First-principles data

Formula, Symmetry, System, Theory, Remark, Result, measured
Sc3Te4, "C2/m, no. 12", -, r2SCAN, -, electronic DOS in a window of about ±0.2 eV centered on the Fermi energy 0.498 states/eV per atom, -
BaCeCo2O6, "P4/mmm, no. 123", -, r2SCAN, doubtful, largest local magnetic moment (spin contribution) 1.489 μB, -
Al4Cu5Ru, "P3m1, no. 156", -, r2SCAN, -, net magnetization 0.11 μB/atom, -
AuRu2Y3, "P4/mmm, no. 123", -, PBEsol, -, formation energy per atom -0.50 eV atom⁻¹, -
Al3O6Y, "R-3, no. 148", -, MS-B86bl, -, hole eff. mass (directional harmonic avg.) 1.385 m₀, -
Ge4MgSr, "P6/mmm, no. 191", -, r2SCAN, -, formation energy per atom -0.18 eV atom⁻¹, -
AsO6PSc2, "R3m, no. 160", -, HSE06, -, calculated minimum vertical band gap 5.009 eV, -
Cu7Pb, "Fm-3m, no. 225", -, PBEsol, -, formation energy per atom 0.19 eV atom⁻¹, -
BrSbSe, "P3m1, no. 156", "P3m1 ordering, 38% unlike pairs", rSCAN, doubtful: it includes the strain energy of another functional's geometry, total energy with respect to the P63mc-ordered phase 3.128 meV per atom, -
C3In4, "R-3m, no. 166", -, r2SCAN, -, elastic stiffness constant C33 167.2 GPa; elastic stiffness constant C44 57.81 GPa; isotropic Poisson ratio (VRH) 0.266; polycrystalline longitudinal sound velocity 5.205 km/s; transverse wave speed cT in a polycrystalline solid 2.938 km/s; Debye temperature derived from elastic moduli 378.4 K, -
Si8Ta5Ti, "Amm2, no. 38", -, r2SCAN, -, formation energy per atom -0.33 eV atom⁻¹, -
Be2SnGePAs3, P1, at 1 GPa, HSE06, -, calculated electronic band gap 1.33 eV, -
S3Sc2, "Fddd, no. 70", -, r2SCAN+D3(BJ), doubtful, average electron effective mass 0.46 m₀, -
NbTaGe, I4/mmm, -, PBEsol+DMFT, -, highest long-lived on-site d-electron moment in the paramagnetic (PM) phase 0.104 μB; maximum instantaneous local moment of a d shell 1.742 μB; quasiparticle mass renormalization 1.090, -
Ni5Cu2, Immm, -, PBEsol, -, formation energy per atom 0.04 eV atom⁻¹, -
HfS3, "P2_1/m, no. 11", +1.5% uniaxial deformation along [100], GLLB-SC, -, calculated electronic band gap 2.00 eV, "unstrained HfS3 (ZrSe3 type, P21/m): optical gap 1.95 eV (diffuse reflectance spectroscopy)"
Cd3Hg2S3Te2, I-4m2, -1.2% uniaxial strain along [001], r2SCAN, -, ΔE vs. the undeformed cell 0.327 meV per atom; uniaxial stress σ (positive in tension) -0.258 GPa, -
C10H24Cu2N4O8, "P-1, no. 2", pressure: 2 GPa, rVV10, not the ground state; doubtful; without LO-TO splitting, ω_max(Γ) 3105 cm^-1, -
Li3NbS2Se2, "Cc, no. 9", "Cc ordering, 67% unlike pairs", HSE06, doubtful: a label or description may not fit the structure that was computed, total energy with respect to the Cmm2-ordered phase 0.927 meV per atom, -
Ag3In2, C2/m, -, r2SCAN, -, mean atomic volume 20.7 A^3/atom, -
UAgSi, P63/mmc, -, LDA, -, net magnetization 0.66 μB/atom, -
CaGe3Te4, Pm, -, HSE06, -, calculated minimum vertical band gap 0.862 eV; 50th-percentile optical transition energy 2.442 eV, -
Re2GaC, P-6m2, -, rSCAN, doubtful: it includes the strain energy of another functional's geometry, E − E(P63/mmc) -159.3 meV per atom, -
CoNi2Sn, "P4/mmm, no. 123", -, PBEsol, -, mean atomic volume 12.4 A^3/atom, -